Calculations on HfTaZnGa (I-4m2) with PET-OMAD-S (machine-learned potential) yield a volume of 16.5 Å³ per atom.
With GGA-PBEsol, we obtain for Mo₃Al (Immm) a volume of 15.1 Å³ per atom.
Calculations on VFe₂ZnN (P4/mmm) with r²SCAN (remark: not the ground state) yield a volume of 11.4 Å³ per atom.
Calculations on Sc₂Te (P4/nmm) with HSE03 (remark: doubtful: it relaxed to a cell whose proportions differ from the given one's by over 8%) yield a volume of 26.6 Å³ per atom.